First-principles data

MgHgSe2 (Cm)
functional: HSE
mean distance from Se to its 4 nearest neighbours: 2.626 Å

triclinic Ag4Zn2Si2Se3S5 (P1)
functional: r²SCAN
mean distance from Se to its 4 nearest neighbours: 2.522 Å

Au2Al2Se3S (P1)
functional: r²SCAN
mean distance from Se to its 4 nearest neighbours: 2.521 Å

monoclinic Zn7SeS5Te (Cm)
functional: HSE
mean distance from Se to its 4 nearest neighbours: 2.463 Å
mean distance from S to its 4 nearest neighbours: 2.366 Å